First-principles data

compound & space group & system & functional & remark & result \\
\hline
cubic Cu3AsS4 & P-43m & geometry optimized at the r²SCAN level & r2SCAN + SOC & - & ⟨v_F⟩ 3.84 ×10⁵ m/s \\
organosilicate glass (SiCOH) with CH3/Si = 2/3 (Si27C18O45H54 model) & - & one CH4 molecule, TS structure, migration bottleneck in one model cell, d(center–nearest atom) = 1.69 Å in the pristine glass, shortest contact r(H···H) = 2.03 Å & r2SCAN+rVV10 & the glass is a bond-switching model & 13th highest harmonic normal-mode frequency of the gas species with the glass network fixed 210 1/cm \\
hydroxylated monoclinic HfO2(-111) surface (2.3 terminal OH/nm², 2.3 bridging OH/nm²) & - & surface Hf atom (bonded to 6 O, and to N of the adsorbate; 1.8 Å below the adsorbate-free surface's top heavy atom) beside the adsorbed product of the step O-Hf(NMe2)3* → O-HfH(NMe2)2* + MeN=CH2 (earlier: Hf(NMe2)4 binds at O-H and loses NMe2 as HNMe2), coverage 0.76 × 10¹⁴ cm⁻² & PBEsol ΔSCF on r2SCAN+rVV10 geometries & its lab check passed, but had no case like this; the product may have lower forms; less sure for a transition metal in a compound & binding energy offset of the hafnium 4f7/2 photoemission peak from the substrate's own peak -0.03 eV \\
4H-SiC & P63mc & Be on C's site, on the quasi-cubic site of C, net spin 0 μB at charge +2 and 1 μB at charge +1, in a metastable form at charge +1 & HISS & it has rearranged away from the named sites; one charge is never the lowest (negative U); such values missed their lab check & E_rel (q = +2, from the q = +1 geometry) 0.57 eV; Huang-Rhys parameter for charge state +2, from the relaxed geometry of charge state +1 12; effective phonon energy ħΩ in charge state +2, along the +2/+1 configuration coordinate 41 meV; E_rel (q = +1, from the q = +2 geometry) 0.53 eV; Huang-Rhys parameter for charge state +1, from the relaxed geometry of charge state +2 12; effective phonon energy ħΩ in charge state +1, along the +2/+1 configuration coordinate 40 meV \\
reaction RhCl(PF3)2(g) + 2 N2O(g) → Rh(s) + 2 POF3(g) + 1/2 Cl2(g) + 2 N2(g) & - & - & RPBE//rev-vdW-DF2 & this method missed its lab check, putting depositions too far uphill & reaction energy (electronic) -4.94 eV; ΔG at 200 °C with each gas at 1 bar -5.89 eV; ΔG at 300 °C with each gas at 1 bar -6.06 eV; ΔG at 400 °C with each gas at 1 bar -6.23 eV \\
a-SiO2 with an OH site density of 4.1 sites/nm² & - & reaction O-H* + Ge2H6 → O-GeH3* + GeH4, surface cell area 1.45 nm², p = 10 Pa & transition-state theory on ωB97M-V//r2SCAN+rVV10 & r2SCAN+rVV10 missed its lab check on sticking probabilities; one patch of a glass that a learned potential made; the slab has a lower form; with estimated vibrations & log10(net TOF / s⁻¹) at 150 °C, without competing reactions -20.3; log10(net TOF / s⁻¹) at 250 °C, without competing reactions -16.4; log10(net TOF / s⁻¹) at 350 °C, without competing reactions -13.8; log10(net TOF / s⁻¹) at 450 °C, without competing reactions -11.8 \\
gas-phase dissociative ionization e⁻ + RhCp(CO)(SMe2) → Rh(CO)(SMe2) + Cp⁺ + 2 e⁻ & - & - & r2SCAN-D4//ωB97X-D3(BJ) & not checked against measurements & thermodynamic threshold (T = 0 K) 11.64 eV \\
an O vacancy near the interface of amorphous HfO2 on amorphous InGaZn4O7 & - & 6.7 Å into the amorphous InGaZn4O7 from interface 1 & r2SCAN & one site in one model; one charge is only metastable; a lower structure may be missing; the same calculation in HSE06 missed its lab check & ε(+2/+1) − E_VBM, a-InGaZn4O7 3.19 eV \\